DFT results

| Compound | Space group | System | Theory | Remark | Result |
|---|---|---|---|---|---|
| monoclinic ordered Cs1.5K0.5AgSb0.5As0.5 | #6 | - | DD-PBE0 | - | computed E_gap 1.84 eV |
| orthorhombic Mn2CrC (110) | #63 | 10.1 Å slab | r2SCAN | doubtful | surface energy γ 2.08 J/m^2 |
| Hf3Co2Au3 | P-62m | - | PBEsol | without LO-TO splitting | maximum zone-center phonon frequency (no LO-TO splitting) 220 cm^-1 |
| orthorhombic Ga2PtLa | #63 | - | r2SCAN | - | enthalpy of formation -1.02 eV atom⁻¹ |
| cubic Fe3LiC | #221 | - | PBEsol | - | net magnetic moment μ 1.00 μB per atom |
| tetragonal InAlAg2La | #123 | - | HSE06 | doubtful: it includes the strain energy of another functional's geometry | enthalpy of formation -0.38 eV atom⁻¹ |
| Mg8Ru4Al3In | Imm2 | - | PBEsol | - | atomic volume 17.8 A^3/atom |
| orthorhombic Tl3ClBr2 (001) | #71 | 13.7 Å slab | PET-OMAD-S (machine-learned potential) | - | surface energy γ 0.15 J/m^2 |
| monoclinic Al2In3N4As | #8 | Pb on the Al site (next to 1 N), on 1 of 6 sublattice sites | HSE06 | - | electronic density of states near the Fermi level (within about 0.4 eV) 0.081 states/eV per atom |
| orthorhombic FeMnGe | #62 | - | PBEsol | - | enthalpy of formation -0.14 eV atom⁻¹ |
| tetragonal Cu3Pt (100) | #139 | 3.7 Å slab | PBEsol | - | electron work function 5.07 eV |
| triclinic CuRb4Si2O7 | #2 | - | PBEsol+DMFT | - | largest long-lived d-shell local moment in the paramagnetic state 0.814 μ_B; largest instantaneous d-shell magnetic moment 0.921 μ_B |
| monoclinic ordered Mg0.5Zn0.5S0.5Se0.5 | #8 | - | LAK | - | computed largest energy gap near the Fermi level 3.033 eV; computed gap between the highest occupied and lowest unoccupied levels 3.033 eV |
| rhombohedral Ga2Zn2Pt2Sc (0001) | #166 | 6.9 Å slab | LDA (VWN) | - | computed E_gap 0.00 eV |
| Ca2Ni4AlGa3 | C222 | - | PBEsol | - | mass density 5.653 g/cm³; average nearest-neighbor distance 2.509 angstrom; a-axis lattice constant 5.697 angstrom; b-axis length 9.982 angstrom; c 5.693 angstrom; average distance from Ga to its 4 nearest neighbors 2.416 angstrom |
| orthorhombic Cu10ZrSc | #47 | - | LDA | - | electronic density of states near the Fermi level (within about 0.4 eV) 0.649 states/eV per atom |